Computed values

According to rVV10, a neutral vacant S site in H3SBr [R3m, #160] (supercell size: 35 atoms, reference: pure elements) has a formation enthalpy of 1.38 eV.
At the PET-MAD-S 1.6 (machine-learned potential) level, neutral antisite Ge on the Sn sublattice (site 1 of 6) in Sn3Ge3Si [P1, #1] (supercell size: 42 atoms, reference: pure elements) shows a formation enthalpy of -0.03 eV.
At the PBEsol level, a neutral Ge vacancy in YAlGe2O7 [C2] (33-atom cell, from the pure elements) shows a formation enthalpy of 11.16 eV.
According to HSE06, a neutral C vacancy (next to 3 Ta and 3 Ti) in Ta2Ti3C5 [R-3m] (40-atom cell, from the pure elements) (remark: doubtful: it includes the strain energy of another functional's geometry) has a formation enthalpy of 0.88 eV.
According to AM05, a neutral vacant Si site (site 5 of 5) in SnSi11 [P31m, #157] (supercell size: 36 atoms, chemical potential limit: Si-rich) (remark: doubtful: it includes the strain energy of another functional's geometry) has a formation enthalpy of 3.32 eV.
According to r²SCAN, a neutral native N interstitial in Hf3GaN [Cmcm, #63] (supercell size: 30 atoms, reference: pure elements) (remark: doubtful) has a formation enthalpy of -1.54 eV.
At the rVV10 level, a neutral vacant Ga site (site 2 of 3) in In5Ga3Se4S4 [P3m1, #156] (supercell size: 48 atoms, reference: pure elements) shows a formation enthalpy of 2.82 eV.
At the r2SCAN+D3(BJ) level, neutral antisite Al on the Hf sublattice (12-fold site) in Hf6MoAl [C2/m, #12] (supercell size: 32 atoms, reference: pure elements) (remark: doubtful: it includes the strain energy of another functional's geometry) shows a formation enthalpy of -0.48 eV.
According to LDA, a neutral native Sb interstitial in BaMg2Sb2 [C2/c, #15] (supercell size: 40 atoms, reference: pure elements) (remark: doubtful: it includes the strain energy of another functional's geometry) has a formation enthalpy of 0.94 eV.
At the r2SCAN+rVV10 level, a neutral vacant Ni site in Co3NiP4 [Pm, #6] (supercell size: 32 atoms, reference: pure elements) shows a formation enthalpy of 1.16 eV.
According to MACE-MPA-0 (machine-learned potential), neutral antisite Se on the Sn sublattice (next to 3 S and 3 Se) in SnGe2SSe2 [P3m1, #156] (supercell size: 36 atoms, reference: pure elements) has a formation enthalpy of 0.15 eV.
According to PBEsol, a neutral Ni-on-Ru antisite (site 2 of 3) in Nb2Ru3Ni3Al4 [P1] (36-atom cell, from the pure elements) (remark: doubtful: it relaxed to a cell whose proportions differ from the given one's by over 8%) has a formation enthalpy of 0.49 eV.
According to HSE06, a neutral vacant Al site (next to 4 Al, 6 Co and 4 Cu) in Co3CuAl2 [P4mm, #99] (supercell size: 24 atoms, reference: pure elements) (remark: doubtful: it includes the strain energy of another functional's geometry) has a formation enthalpy of 0.56 eV.
At the AM05 level, a neutral vacant As site (site 1 of 7) in Al8As7Sb [Cm, #8] (supercell size: 48 atoms, reference: pure elements) (remark: doubtful: it includes the strain energy of another functional's geometry) shows a formation enthalpy of 3.65 eV.
According to r2SCAN+rVV10, a neutral vacant S site in HfZrTaS6 [P312, #149] (supercell size: 27 atoms, reference: pure elements) (remark: doubtful: it includes the strain energy of another functional's geometry) has a formation enthalpy of 3.69 eV.
According to PBEsol, a neutral native Zn interstitial in Ba3Pt4Zn7 [P-1, #2] (supercell size: 28 atoms, reference: pure elements) has a formation enthalpy of 0.49 eV.
According to r²SCAN, a neutral vacant Ge site in ZnGeN2 [R3m, #160] (supercell size: 28 atoms, reference: pure elements) has a formation enthalpy of 4.60 eV.
According to PBEsol, neutral antisite Rh on the Ru sublattice in Zr3RuRh2 [P4/mmm, #123] (supercell size: 24 atoms, reference: pure elements) has a formation enthalpy of -0.18 eV.
According to rev-vdW-DF2, a neutral W interstitial in NbW3S6Se2 [P-6m2] (36-atom cell, from the pure elements) (remark: doubtful: it includes the strain energy of another functional's geometry) has a formation enthalpy of 2.12 eV.
According to r2SCAN+SOC, a neutral Au-on-Zn antisite in Pd2AuZn [P4/mmm] (32-atom cell, from the pure elements) (remark: doubtful: it includes the strain energy of another functional's geometry) has a formation enthalpy of 1.21 eV.
According to r²SCAN, a neutral vacant Si site (site 1 of 4) in Ge3Si7 [I-4m2, #119] (supercell size: 50 atoms, chemical potential limit: Si-rich) has a formation enthalpy of 4.18 eV.
According to BEEF-vdW, a neutral vacant Te site (site 4 of 4) in ZnIn5Te8 [C2, #5] (supercell size: 28 atoms, reference: pure elements) (remark: doubtful: it includes the strain energy of another functional's geometry) has a formation enthalpy of 0.16 eV.
At the HSE06 level, a neutral vacant Pt site (next to 6 In, 4 Pd and 2 Pt) in PtPdIn [C2/m, #12] (supercell size: 36 atoms, reference: pure elements) (remark: doubtful: it includes the strain energy of another functional's geometry) shows a formation enthalpy of 1.53 eV.
According to LDA, neutral H in an interstitial position in Ca2RuZn3 [R-3m, #166] (supercell size: 24 atoms, reference: pure elements) (remark: doubtful: it includes the strain energy of another functional's geometry) has a formation enthalpy of -0.72 eV.
At the PET-OMat-S (machine-learned potential) level, a neutral native Al interstitial in NiAg2Al3 [P-6m2, #187] (supercell size: 24 atoms, reference: pure elements) shows a formation enthalpy of 1.01 eV.
At the HSE06 level, neutral antisite Y on the Al sublattice in MgYScAl [F-43m, #216] (supercell size: 32 atoms, reference: pure elements) (remark: doubtful: it includes the strain energy of another functional's geometry) shows a formation enthalpy of 2.68 eV.
According to r²SCAN, a neutral vacant Sc site in LaScTl2Se4 [P2/m, #10] (supercell size: 32 atoms, reference: pure elements) (remark: doubtful: the cell, or its vacuum, may be too small for this result) has a formation enthalpy of 6.84 eV.
According to PBEsol, a neutral vacant Cu site in BaCu [R-3m, #166] (supercell size: 28 atoms, chemical potential limit: Ba-rich) has a formation enthalpy of 0.40 eV.
At the r²SCAN level, a neutral H interstitial in Sr2PtH6 [Cmce] (36-atom cell, from the pure elements) (remark: doubtful) shows a formation enthalpy of 1.08 eV.
According to r²SCAN, neutral antisite Mo on the Se sublattice (site 4 of 6) in NbMo3Se6Te2 [P3m1, #156] (supercell size: 36 atoms, reference: pure elements) (remark: doubtful: it includes the strain energy of another functional's geometry) has a formation enthalpy of 3.66 eV.
At the r²SCAN level, a neutral Ag-on-Ni antisite in AgNi2GaF8 [Cmmm] (24-atom cell, from the pure elements) shows a formation enthalpy of 2.23 eV.
According to r²SCAN, neutral antisite Cu on the Al sublattice (next to 2 Al, 4 Cu and 6 Ta) in Ta3WCu4Al4 [Cm, #8] (supercell size: 36 atoms, reference: pure elements) has a formation enthalpy of 1.09 eV.